2H-aluminum nitride, N on the Al site, charge +1, spin 1/2, about Cs symmetry, nucleus: Al with 4 N at 1.85 to 1.98 Å, 2.8 Å from the atom with the most spin, mean of 2 alike by PBEsol on HSE06 geometries -> quadrupole coupling constant CQ(²⁷Al) 8.13 MHz, Voronoi spin population of the atom 0.019 electrons
sapphire (alumina), Ge substituting for Al, charge 0, spin 1/2, about C3 symmetry, nucleus: Al with 6 O at 1.84 to 1.98 Å, 2.85 Å from the atom with the most spin, mean of 3 alike by r2SCAN on HSE06 geometries (remark: this charge is never the stable one) -> quadrupole coupling constant CQ(²⁷Al) 1.84 MHz, Voronoi spin population of the atom -0.001 electrons